Simulation summary

| compound | system | theory | remark | result |
|---|---|---|---|---|
| hydroxylated monoclinic HfO2(-111) surface (2.3 terminal OH/nm², 2.3 bridging OH/nm²) | surface Hf atom (bonded to 6 O, and to Cl of the adsorbate; 1.6 Å below the adsorbate-free surface's top heavy atom; one of 3 alike) beside intact adsorbed ZrCl4, at a coverage of 0.76/nm² | r²SCAN+rVV10 | at best metastable, as a reacted form is lower; a bond of the surface opens | shortest Hf-O bond distance 2.05 Å; longest Hf–O bond 2.27 Å; d(Hf–Cl_ads) 2.60 Å |
| α-cristobalite SiO2(101) with 4.9 single silanols per nm² | Hf atom (in C3H10HfNO2; bonded to 2 O and N, and to 2 O of the surface) of the adsorbed product of the step O-Hf(NEtMe)2(OH)* + H2O → O-Hf(NEtMe)(OH)2* + HNEtMe (earlier: Hf(NEtMe)4 binds at O-H and loses NEtMe as HNEtMe, then H2O replaces the grafted group's NEtMe with OH, releasing HNEtMe), coverage 0.61 per nm² | r²SCAN+rVV10 | the product may have lower forms | shortest Hf-O bond distance 1.98 Å; longest Hf–O bond 2.03 Å; bonded Hf–N distance 2.00 Å; min. Hf-O bond length (to surface) 1.95 Å; maximum Hf–O bond distance to the substrate 2.41 Å; vertical offset Δz from the highest non-H atom of the pre-adsorption surface 1.2 Å |
| β-Si3N4(0001) (6.0 NH2/nm², 6.0 NH/nm²) | Hf atom (bonded to 4 O, and to N of the surface) of intact adsorbed Hf(OMe)4, at a coverage of 0.67/nm² | r²SCAN+rVV10 | - | shortest Hf-O bond distance 1.93 Å; longest Hf–O bond 2.00 Å; Hf–N(surf) bond length 2.34 Å; vertical offset Δz from the highest non-H atom of the pre-adsorption surface 2.3 Å |